DFT results

H2 adsorbed on Ni-terminated δ-Ni2Si(100) (axes b < a < c) precovered with 5.7 Cl per nm², 1.05 nm² cell | rev-vdW-DF2 | closest H(ads)–Ni(surf) contact: 1.64 Å | H–H bond length in the adsorbate: 0.84 Å